* amorphous In-Ga-Zn oxide (In:Ga:Zn = 1:3:2), O atom (bonded to 1 Ga and 2 Zn; 2.66 Å from the defect) at an O vacancy holding one H (charge +1; as H on metal; the missing O was bonded to 2 Ga and 2 Zn; nearest metals Zn at 1.7 Å, Ga at 1.9 Å, Ga at 2.3 Å, Zn at 2.4 Å and Ga at 3.4 Å): r2SCAN meta-GGA (remark: such values missed their lab check; a learned potential made the glass) NQCC C_Q for ¹⁷O -3.46 MHz, electric field gradient asymmetry parameter 0.85
* bare a-Al₂O₃, recoil ejection of O from the surface, single recoil event of 11.21 eV, outermost O knocked outward at 0° to the surface normal, 2 O-Al bonds to the substrate, 1.11 nm² supercell at 0 K: r²SCAN molecular dynamics (remark: a learned potential made the glass) ΔE_pot at 4.73 fs 1.40 eV, ΔE_pot at 10.04 fs 4.15 eV, ΔE_pot at 15.4 fs 6.14 eV, ΔE_pot at 23.35 fs 7.36 eV, ΔE_pot at 32.5 fs 8.02 eV, ΔE_pot at 44.69 fs 8.62 eV